amorphous indium gallium oxide with an atomic In:Ga ratio of 1:5, Ga atom (bonded to 4 O; 2.63 Å from the defect) at interstitial H (charge +1; as a hydroxyl; nearest metals Ga at 2.4 Å, Ga at 2.6 Å, Ga at 2.7 Å, In at 2.8 Å and In at 2.9 Å)
functional: LAK on r2SCAN geometries
remark: such values missed their lab check; a learned potential made the glass
nuclear quadrupole coupling constant C_Q of ⁷¹Ga: 12.3 MHz

amorphous phase of In-Ga-Zn-O with 1:4:1 cation stoichiometry, Ga atom (bonded to 4 O at 1.82 to 1.90 Å), sample 5, generated by quenching, no defect introduced
functional: HSE06 on r2SCAN geometries
remark: such values missed their lab check; a learned potential made the glass
nuclear quadrupole coupling constant C_Q of ⁷¹Ga: -15.5 MHz

amorphous gallium zinc oxide with an atomic Ga:Zn ratio of 2:1, Ga atom (bonded to 4 O; to 5 O without the defect; 2.77 Å from the defect) at an O vacancy with one H 4.1 Å away (charge -1; as H on metal; the missing O was bonded to 2 Ga and 1 Zn; the metals nearest to the vacant site are Zn at 1.3 Å, Ga at 1.4 Å, Ga at 2.5 Å, Ga at 3.3 Å and Ga at 3.7 Å)
functional: HSE06 on r2SCAN geometries
remark: such values missed their lab check; a learned potential made the glass; metals trap two of the electrons; includes a lasting rearrangement of the glass
nuclear quadrupole coupling constant C_Q of ⁷¹Ga: -31.5 MHz

amorphous Ga-Zn oxide (Ga:Zn = 5:1), Ga atom (bonded to 4 O at 1.84 to 1.87 Å), defect-free, quenched sample 4
functional: r2SCAN
remark: such values missed their lab check; a learned potential made the glass
nuclear quadrupole coupling constant C_Q of ⁷¹Ga: 14.7 MHz
EFG asymmetry parameter η: 0.18

amorphous Ga2O3, Ga atom (bonded to 4 O at 1.81 to 1.92 Å) (the lower in coupling of 2 such), defect-free, quenched sample 8
functional: HSE06 on r2SCAN geometries
remark: such values missed their lab check; a learned potential made the glass; the sign means little, as η is near 1
nuclear quadrupole coupling constant C_Q of ⁷¹Ga: -18.6 MHz